DFT results

| crystal | space group | case | theory | remark | electron effective mass [electron masses] |
|---|---|---|---|---|---|
| Pb₃Ti₂SiO₉ | No. 123 | at 7.5 GPa | DFT (PBEsol) | - | 0.60 |
| Li₄BaN₂ | No. 141 | +1% biaxial strain parallel to (110), zero out-of-plane strain | DFT (PBEsol) | - | 0.28 |
| LuTaO₄ | No. 115 | - | DFT (PBEsol) | doubtful | 0.64 |
| SnS₂ | No. 122 | +2.4% shear, axes [001] and [110] | revPBE | - | 0.31 |
| LuInScAlO₆ | No. 146 | - | DFT (PBEsol) | - | 0.42 |
| Mo2SSe3 | - | sheet | DFT (r2SCAN) | - | 0.50 |
| chalcopyrite-type ZnGeP₂ | - | -3% (001) biaxial strain | DFT (PBE) | - | 0.35 |
| CaCl2-type CaBr₂ | - | +2.4% biaxial strain parallel to (100), zero out-of-plane strain | vdW-DF-cx | - | 0.83 |
| NaCuNb₂O₆ | No. 146 | - | mBJ | doubtful | 1.65 |
| GaAlO3 | R32 | - | DFT (r2SCAN) | - | 0.32 |
| WMoS₄ | No. 160 | ε_[112̄0] = +3%, uniaxial | PBE+D3(BJ) | - | 0.65 |
| CuAlMo₂O₈ | No. 3 | - | DFT (PBE) | doubtful | 2.29 |